Hf(OtBu)4 adsorbed on bare Mo(110), coverage 0.65 per nm², intact
functional: r2SCAN+rVV10
d_min(Hf_ads-Mo_surf): 2.78 Å
d_min(O_ads-Mo_surf): 2.13 Å
d_min(H_ads-Mo_surf): 2.13 Å
largest change in d(Hf–O) from the free to the adsorbed molecule: 0.256 Å
largest change in d(C–O) from the free to the adsorbed molecule: 0.034 Å
largest change in d(C–H) from the free to the adsorbed molecule: 0.026 Å